formula & space group & system & functional & result & lab value \\
\hline
copper zinc fluoride CuZnF4 & Cmmm, #65 & - & DFT (LDA) & density 5.222 g/cm³; mean distance to the nearest neighbour 1.956 Å; lattice constant a 6.443 Å; lattice constant b 6.458 Å; lattice constant c 3.132 Å; mean distance from the Cu site to its 6 nearest neighbours 1.986 Å & - \\
Nb2SSe3 & P3m1, #156 & - & PBE+D3(BJ) & density 6.104 g/cm³; mean distance to the nearest neighbour 2.551 Å; lattice constant a 3.393 Å; lattice constant c 12.41 Å; mean distance from the Nb site to its 6 nearest neighbours 2.563 Å & - \\
beryllium silver oxide BeAg4O6 & R-3m, #166 & - & DFT-PBE & density 5.485 g/cm³; mean distance to the nearest neighbour 1.977 Å; lattice constant a 6.743 Å; mean distance from the Ag site to its first shell of neighbours 2.196 Å & - \\
HfNbAlC & P-6m2 & P-6m2 order with 33% unlike pairs & DFT-PBE & density 8.276 g/cm³; mean distance to the nearest neighbour 2.394 Å; lattice constant a 3.177 Å; lattice constant c 28.50 Å & - \\
barium calcium magnesium oxide BaCaMg2O4 & P4/mmm, #123 & - & DFT-PBE & density 4.120 g/cm³; mean distance to the nearest neighbour 2.203 Å; lattice constant a 4.079 Å; lattice constant c 7.024 Å; mean distance from the Mg site to its 4 nearest neighbours 2.040 Å & - \\
Mn3SeO6 & R-3 & - & DFT-PBE & density 4.981 g/cm³; mean distance to the nearest neighbour 1.997 Å; lattice constant a 8.819 Å; lattice constant c 10.09 Å; mean distance from the Se site to its 6 nearest neighbours 2.052 Å & - \\
CsCl-type RuSi & Pm-3m, #221 & - & DFT-PBE & density 8.473 g/cm³; mean distance to the nearest neighbour 2.543 Å; lattice constant a 2.936 Å; mean distance from the Si site to its 8 nearest neighbours 2.543 Å & density 8.5 g/cm³ (β, B2), a = 2.9 Å (α, CsCl type) \\
ZrTaSi2 & Pmm2 & - & DFT-PBE & density 8.027 g/cm³; mean distance to the nearest neighbour 2.672 Å; lattice constant a 3.728 Å; lattice constant b 3.819 Å; lattice constant c 4.771 Å; mean distance from the Ta site to its 12 nearest neighbours 2.918 Å & - \\
iron tantalum nitride FeTaN2 & P-6m2, #187 & - & DFT-PBE & density 10.69 g/cm³; mean distance to the nearest neighbour 2.172 Å; lattice constant a 2.944 Å; lattice constant c 5.480 Å; mean distance from the Fe site to its 6 nearest neighbours 2.205 Å & - \\
Cd4GeSiO8 & P3m1, #156 & - & DFT-PBEsol & density 5.940 g/cm³; mean distance to the nearest neighbour 1.882 Å; lattice constant a 6.448 Å; lattice constant c 5.267 Å; mean distance from the Cd site to its 6 nearest neighbours 2.333 Å & - \\
CuSr2SbO6 & Fm-3m, #225 & under uniaxial strain of +1% in the [001] direction & DFT-PBEsol & density 6.188 g/cm³; mean distance to the nearest neighbour 2.118 Å; shortest distance from Cu to its first shell of neighbours 1.940 Å; longest distance from Cu to its first shell of neighbours 2.000 Å; mean transverse strain -0.406 % & - \\
hexagonal close-packed Pt & - & - & DFT-PBE & density 20.59 g/cm³; mean distance to the nearest neighbour 2.758 Å; lattice constant a 2.758 Å; lattice constant c 4.776 Å; mean distance from the Pt site to its 12 nearest neighbours 2.814 Å & Pt (cubic, Fm-3m): density 21450 kg/m³ (293 K) \\
W3Co8Al intermetallic & R3m, #160 & - & DFT-PBE & density 12.07 g/cm³; mean distance to the nearest neighbour 2.454 Å; lattice constant a 4.672 Å; lattice constant c 22.92 Å; mean distance from the W site to its 16 nearest neighbours 2.770 Å & - \\
Au2ZnSnO4 & P-3m1 & - & DFT (LDA) & density 9.978 g/cm³; lattice constant a 3.155 Å; mean distance from the Zn site to its 6 nearest neighbours 2.065 Å & - \\
vanadium nitride VN & P63mc, #186 & P = 9 GPa & DFT-PBEsol & density 5.380 g/cm³; mean distance to the nearest neighbour 1.831 Å; shortest distance from V to another atom 1.831 Å & VN (NaCl type, Fm-3m) at ambient pressure: density 6.102 g/cm³ (X-ray density) \\
YAl2N3 & P-3m1 & - & DFT-PBE & density 4.867 g/cm³; mean distance to the nearest neighbour 2.154 Å; lattice constant a 3.105 Å; lattice constant c 7.554 Å; mean distance from the Al site to its 6 nearest neighbours 2.126 Å & - \\
nickel zinc indium arsenide NiZnInAs & P3m1, #156 & - & DFT-PBE & density 7.184 g/cm³; mean distance to the nearest neighbour 2.493 Å; lattice constant a 4.056 Å; lattice constant c 5.092 Å; mean distance from the As site to its 9 nearest neighbours 2.804 Å & - \\
BP & R-3m, #166 & - & DFT-PBE & density 2.940 g/cm³; mean distance to the nearest neighbour 1.869 Å; lattice constant a 3.219 Å; lattice constant c 15.77 Å; mean distance from the B site to its 4 nearest neighbours 1.916 Å & BP (sphalerite, F-43m): density 2.97 g/cm³ (theoretical (X-ray) density) \\
tantalum vanadium oxide TaVO5 & I4mm, #107 & - & DFT-PBEsol & density 4.357 g/cm³; mean distance to the nearest neighbour 1.799 Å; lattice constant a 5.094 Å; lattice constant c 9.163 Å; mean distance from the V site to its 5 nearest neighbours 1.791 Å & - \\
alpha-AlF3 & - & - & DFT (r2SCAN) & density 3.259 g/cm³; mean distance to the nearest neighbour 1.801 Å; lattice constant a 4.874 Å; lattice constant c 12.48 Å; mean distance from the Al site to its 6 nearest neighbours 1.801 Å & density 3.1 g/cm³ (trigonal), a = 4.925, c = 12.448 Å (VF3 type) \\
vanadium tantalum tungsten carbide VTaWC3 & P3m1, #156 & - & DFT-PBEsol & density 12.47 g/cm³; mean distance to the nearest neighbour 2.141 Å; lattice constant a 3.057 Å; lattice constant c 7.433 Å; mean distance from the W site to its 6 nearest neighbours 2.166 Å & - \\
erbium thallium selenide ErTlSe2 & R-3m, #166 & - & DFT-PBEsol & density 8.040 g/cm³; mean distance to the nearest neighbour 2.934 Å; lattice constant a 4.129 Å; lattice constant c 22.23 Å; mean distance from the Er site to its 6 nearest neighbours 2.839 Å & a = 4.17, c = 23.2 Å (α-NaFeO2 type); ErTlSe2 (monoclinic): density 7.56 g/cm³ (X-ray) \\
cesium lead iodide CsPbI3 & Pm-3m, #221 & - & DFT-PBEsol & density 4.922 g/cm³; mean distance to the nearest neighbour 3.379 Å; lattice constant a 6.242 Å; mean distance from the I site to its 2 nearest neighbours 3.121 Å & a = 6.289 Å (cubic perovskite) \\
Si5GeSb8 & Cc & - & DFT-PBE & density 4.583 g/cm³; mean distance to the nearest neighbour 2.646 Å; lattice constant a 11.17 Å; lattice constant b 19.40 Å; lattice constant c 7.943 Å; β of the conventional cell 90.24 ° & - \\
tetragonal WSi2 & I4/mmm & - & DFT-PBEsol & density 9.905 g/cm³; mean distance to the nearest neighbour 2.600 Å; lattice constant a 3.206 Å; lattice constant c 7.829 Å; shortest distance from W to another atom 2.612 Å & density 9.87 g/cm³ (tetragonal, theoretical density), a = 3.211, c = 7.868 Å (C11) \\
GaInSbAs & P3m1, #156 & - & DFT-PBEsol & density 5.559 g/cm³; mean distance to the nearest neighbour 2.607 Å; lattice constant a 4.290 Å; lattice constant c 7.144 Å; mean distance from the Sb site to its 4 nearest neighbours 2.716 Å & - \\
scandium tantalum oxide ScTaO4 & P2/c, #13 & P = 10 GPa & DFT (LDA) & density 7.512 g/cm³; mean distance to the nearest neighbour 1.923 Å; shortest distance from Ta to another atom 1.872 Å & - \\
magnesium zinc oxide MgZnO2 & Pmm2, #25 & ordered Pmm2 structure & DFT (r2SCAN) & density 4.269 g/cm³; mean distance to the nearest neighbour 1.968 Å; lattice constant a 3.226 Å; lattice constant b 9.656 Å; lattice constant c 4.558 Å & - \\
hafnium molybdenum nitride Hf3MoN2 & Amm2, #38 & - & DFT-PBEsol & density 12.89 g/cm³; mean distance to the nearest neighbour 2.130 Å; lattice constant a 3.184 Å; lattice constant b 7.444 Å; lattice constant c 7.171 Å; mean distance from the Mo site to its 3 nearest neighbours 2.121 Å & - \\
ScHfCu2 intermetallic & Pm, #6 & - & DFT-PBEsol & density 8.792 g/cm³ & - \\
indium gallium phosphide In2Ga3P5 & C2, #5 & - & DFT-PBE & density 4.298 g/cm³; mean distance to the nearest neighbour 2.425 Å; lattice constant a 12.67 Å; lattice constant b 5.689 Å; lattice constant c 8.963 Å; β of the conventional cell 134.7 ° & - \\
Al4GeO8 & C2/m & - & DFT-PBEsol & density 3.953 g/cm³; mean distance to the nearest neighbour 1.801 Å; lattice constant a 11.73 Å; lattice constant b 2.925 Å; lattice constant c 9.162 Å; β of the conventional cell 124.4 ° & Al4GeO8 (phase not stated): density 3.63 g/cm³ \\